Computed values

According to LAK ΔSCF on r²SCAN geometries, a Ga atom (neighbours O at 1.85, 1.86 and 1.97 Å; H at 1.55 Å; nearest metal Ga at 2.99 Å; 1.55 Å from the defect) at interstitial H (charge -1; as H on metal; nearest metals Ga at 1.6 Å, Zn at 2.9 Å, Ga at 3.2 Å, In at 3.2 Å and Ga at 3.3 Å) in a-InGaZnO4 (remark: not checked against measurements; a learned potential made the glass; usually not the lowest form at this charge; without the cell's charged background, about 0.2 eV higher per unit of positive charge) has a ΔE_B(Ga 2p) with respect to the pristine-film Ga average of -0.20 eV.

At the HSE06 hybrid DFT level, an O interstitial (O_{i}) in monoclinic hafnium oxide in P21/c (net spin 1 μB at charge +1 and 0 μB at charge 0) (remark: such energies were too low in their lab check) shows a vertical emission energy for radiative electron capture at charge state +1 of 3.00 eV.

At the HSE06-D3(BJ)//r²SCAN+rVV10 level, the reaction Si(OH)(OtBu)3 → C12H27O4Si* + H* (by O-H scission, opening one of the surface's Si-O bonds; Si(OH)(OtBu)3 = tris(tert-butoxy)(hydroxy)silane) on amorphous SiO2 with 4.1 OH per nm² (1.45 nm² cell) (remark: not checked against measurements; one patch of a glass that a learned potential made; the slab has a lower form) shows an energy of the adsorbed products relative to the separated reactants, with surface annealing of -1.61 eV.

According to ωB97M-V//r²SCAN+rVV10, the reaction SiH2CH3* + H* → SiH2* + CH4(g) (elimination from an adsorbed fragment; the group's CH3 leaves with the other site's H) at neighbouring atoms of two dimers in one row (Si-SiH2CH3 and Si-H) on otherwise H-covered Si(001)-2×1 (2.36 nm² cell) (remark: not checked against measurements; the path's product lies well above the lowest) has a ΔE‡_rev (adsorbed products) of 0.49 eV.

According to r2SCAN meta-GGA, a Ga vacancy defect (v_{Ga}) in CuAu-I ordered In0.5Ga0.5As (net spin 0 μB at charge -1 and 1 μB at charge -2) (remark: the spin is unsure; may be a broken-symmetry spin state; depends on the cell's size) has a mass-weighted atomic displacement between the relaxed -1 and -2 charge states of 2.98 amu^½ Å and a peak atomic displacement for the -1/-2 charge-state pair of 0.15 Å.

At the r²SCAN+rVV10 level, Pt(MeCp)Me3 adsorbed on Ru(0001), with a quarter layer of O in hcp hollows (2×2) (coverage 0.99 per nm², intact) (remark: partly dissociated, with a bond stretched by over 18%) shows a deformation energy of the surface of 0.15 eV, a deformation energy of the adsorbate of 3.11 eV, an interaction energy between the distorted adsorbate and distorted surface of -4.67 eV and a non-local dispersion part of the adsorption energy of -1.06 eV.

At the r²SCAN on r²SCAN+rVV10 geometries level, one H2O molecule in AlN (amorphous) (at one cell's lowest site, centred 2.11 Å from the nearest atom of the undisturbed glass, closest contact H to N 1.39 Å) (remark: not checked against measurements; a learned potential made the glass; for the intact gas, which may also react with the glass) shows an E_sol (vs. free gas, < 0 if bound) of 0.94 eV.

At the r²SCAN-D4//ωB97X-D3(BJ) level, the gas-phase dissociative electron attachment e⁻ + Zr(MeCp)Me(OMe) → ZrMe(OMe) + MeCp⁻ (remark: not checked against measurements; a ground state's spin is unsure) shows a thermochemical threshold at 0 K of 2.89 eV.

At the PBEsol ΔSCF on r²SCAN+rVV10 geometries level, a C atom (in C4F4; bonded to F and 2 C, and to Mo of the surface) of reacted hexafluorobutadiene (split into C4F4 (on Mo) and 2 × F (on Mo)) on bare Mo(110) (coverage 0.89 per nm²) (remark: not checked against measurements; other products may be lower) shows a core-level C 1s binding-energy shift (relative to C bonded to 2 C and F in gaseous C4F6, after adding the adsorbate-free surface's work function) of -3.07 eV.

At the B2GP-PLYP-D3(BJ)//ωB97X-D3(BJ) level, the gas-phase dissociative electron attachment e⁻ + NbF5(OH2) → NbF4(OH2)⁻ (as loosely held pieces) + F (remark: not checked against measurements) shows a thermochemical threshold at 0 K of 4.08 eV.